[PET-OMat-S (machine-learned potential)] triiron aluminide (Fe3Al) (Fm-3m, #225), -2.4% uniaxial strain along [111]: energy difference ΔE with respect to the unstrained lattice = 6.524 meV atom⁻¹, uniaxial stress (+ tensile, − compressive) = -7.679 GPa
[HSE06] LuSeO3F (P-1), -1.5% biaxial strain in the (001) plane (remark: doubtful): energy difference ΔE with respect to the unstrained lattice = 5.100 meV atom⁻¹, average of the two in-plane principal stresses (tension taken as positive) = -2.515 GPa
[SG4] Ag2ZnSnS3Te (Cm, #8), +3% shear strain between [100] and [010]: energy difference ΔE with respect to the unstrained lattice = 0.525 meV atom⁻¹, shear stress = 0.230 GPa
[EAM (force field)] WNi4Al3 (I4/mmm, #139), +1% uniaxial strain along [001]: energy difference ΔE with respect to the unstrained lattice = 0.173 meV atom⁻¹, uniaxial stress (+ tensile, − compressive) = 0.412 GPa
[PET-OMAD-S (machine-learned potential)] Pb3SnSeTe2S (Pmm2, #25), -1.6% biaxial strain in the (001) plane: energy difference ΔE with respect to the unstrained lattice = 4.117 meV atom⁻¹, average of the two in-plane principal stresses (tension taken as positive) = -1.388 GPa
[rigid-ion Morse (force field)] CoSnO3 (R-3), -3% uniaxial strain along [0001], other dimensions held: energy difference ΔE with respect to the unstrained lattice = 7.427 meV atom⁻¹, uniaxial stress (+ tensile, − compressive) = -7.037 GPa
[PBEsol] Ni5Cu (P-6m2), +1.5% biaxial strain in the (0001) plane, other dimensions held: energy difference ΔE with respect to the unstrained lattice = 7.257 meV atom⁻¹, average of the two in-plane principal stresses (tension taken as positive) = 6.896 GPa
[PET-OMat-S (machine-learned potential)] NbNi2 (Fd-3m, #227), +0.8% biaxial strain in the (001) plane: energy difference ΔE with respect to the unstrained lattice = 1.543 meV atom⁻¹, average of the two in-plane principal stresses (tension taken as positive) = 2.328 GPa
[PET-MAD-S 1.6 (machine-learned potential)] B3 magnesium telluride, -1.5% uniaxial strain along [111]: energy difference ΔE with respect to the unstrained lattice = 1.069 meV atom⁻¹, uniaxial stress (+ tensile, − compressive) = -0.689 GPa
[PBEsol] Mn3AlB4 (Pmmm), +2% biaxial strain in the (001) plane, other dimensions held: energy difference ΔE with respect to the unstrained lattice = 12.47 meV atom⁻¹, average of the two in-plane principal stresses (tension taken as positive) = 11.59 GPa
[MACE-MPA-0 (machine-learned potential)] Cu2CoI4 (Fmm2, #42), +0.75% biaxial strain in the (001) plane: energy difference ΔE with respect to the unstrained lattice = 0.234 meV atom⁻¹, average of the two in-plane principal stresses (tension taken as positive) = 0.155 GPa
[PET-OMat-S (machine-learned potential)] MoRu5 (Cmmm), -2% biaxial strain in the (001) plane: energy difference ΔE with respect to the unstrained lattice = 13.92 meV atom⁻¹, average of the two in-plane principal stresses (tension taken as positive) = -8.188 GPa
[N12] ordered GaP0.5As0.25Sb0.25 (P3m1, #156), +3% biaxial strain in the (0001) plane, other dimensions held: energy difference ΔE with respect to the unstrained lattice = 19.80 meV atom⁻¹, average of the two in-plane principal stresses (tension taken as positive) = 4.603 GPa
[rVV10] C6H14N4O6 (P2_1/c, #14), +1.5% biaxial strain in the (100) plane: energy difference ΔE with respect to the unstrained lattice = 0.304 meV atom⁻¹, average of the two in-plane principal stresses (tension taken as positive) = 0.339 GPa
[PET-OMat-S (machine-learned potential)] Ti2AlN MAX phase, -1.6% uniaxial strain along [0001]: energy difference ΔE with respect to the unstrained lattice = 2.631 meV atom⁻¹, uniaxial stress (+ tensile, − compressive) = -3.937 GPa
[PET-OMat-S (machine-learned potential)] RuCo2CuAl4 (I4/mmm), -1.5% biaxial strain in the (001) plane: energy difference ΔE with respect to the unstrained lattice = 3.435 meV atom⁻¹, average of the two in-plane principal stresses (tension taken as positive) = -2.965 GPa